Calculated properties

According to WC, a (11-20) film of CsBiF₆ (caesium hexafluorobismuthate) (about 8 Å thick, with Cl for the outermost F) has an IP of 8.1 eV.
At the PBE+D3(BJ) level, the (100) surface of MgZn3S4 in Pmn21 (3.8 Å film) shows an electron affinity (EA) of 2.5 eV.
According to HSE06@PBE, the (110) surface of AgGaTe2 in I-42d (6.7 Å film) has an electron affinity (EA) of 4.3 eV.
At the PBEsol level, a neutral rubidium interstitial in rhombohedral LuRbOS in R3m (28-atom cell) shows a total magnetization of the cell of 0.926 Bohr magnetons and a maximum local spin moment of 0.047 Bohr magnetons.